{"formula": "lead zirconium titanium oxide (Pb2ZrTiO6)", "sg": "I4/m", "xc": "MACE-MPA-0 (machine-learned potential)", "remark": "without LO-TO splitting", "top zone-centre optical mode [1/cm]": 750}
{"formula": "Ti4PdNi3Si4", "sg": "Pm", "xc": "MACE-MPA-0 (machine-learned potential)", "formation enthalpy [eV/atom]": -0.84}
{"formula": "Mo2SeTe3", "sg": "Imm2", "case": "biaxial ε∥ = +2%, (010) plane", "xc": "DFT-LDA", "V/N [Å3/atom]": 24.1}
{"formula": "B2 CsAu", "case": "pressurized to 2 GPa", "xc": "DFT-LDA", "hole effective mass mh* harmonically averaged over directions [m_0]": 0.135}
{"formula": "Pt-Cu compound Pt3Cu", "sg": "Pmmm", "xc": "DFT (PBE)", "V/N [Å3/atom]": 14.8}
{"formula": "Ga5NAs4", "sg": "R3m", "xc": "PET-OMat-S (machine-learned potential)", "G_VRH [GPa]": 31.50, "aggregate Young's modulus Y (VRH) [GPa]": 81.47, "elastic constant C11 [GPa]": 102.6, "elastic constant C12 [GPa]": 56.65, "elastic constant C13 [GPa]": 31.58, "elastic constant C33 [GPa]": 147.4}
{"formula": "aluminum scandium nitride (AlSc2N3)", "sg": "P-3m1", "xc": "B3LYP", "calculated E_gap [eV]": 1.96}
{"formula": "cadmium lead selenide (CdPbSe2)", "sg": "R-3m", "xc": "DFT-LDA", "lowest optical phonon frequency at Γ (imaginary shown as negative) [1/cm]": 68.95}
{"formula": "Zr3NiSi4", "sg": "Pm", "xc": "PET-OMat-S (machine-learned potential)", "compression modulus [GPa]": 117}
{"formula": "hafnium niobium nitride (Hf4NbN5)", "sg": "R-3m", "case": "keeping the Ti4NbN5 lattice", "xc": "DFT (PBE)", "electronic density of states near the Fermi level (within about 0.2 eV) [states/eV per atom]": 0.285}
{"formula": "CsCl-type LiAg", "sg": "Pm-3m", "xc": "DFT (PBEsol)", "electronic density of states near the Fermi level (within about 0.2 eV) [states/eV per atom]": 0.294}
{"formula": "B6N5P", "sg": "R3", "xc": "DFT (PBEsol)", "compression modulus [GPa]": 317}
{"formula": "cadmium zinc chloride (CdZnCl4)", "case": "2D sheet", "xc": "DFT-LDA", "calculated E_gap [eV]": 3.91}
{"formula": "lutetium gallium aluminum oxide (LuGaAl2O6)", "sg": "Cm", "xc": "MACE-MPA-0 (machine-learned potential)", "remark": "without LO-TO splitting", "top zone-centre optical mode [1/cm]": 776}
{"formula": "CdZnF4", "sg": "Cmmm", "case": "at 12 GPa", "xc": "PBEsol+D3", "remark": "without LO-TO splitting", "top zone-centre optical mode [1/cm]": 594}
{"formula": "GeSiS4", "sg": "I-4", "xc": "DFT (PBEsol)", "electron effective mass [m_0]": 0.78}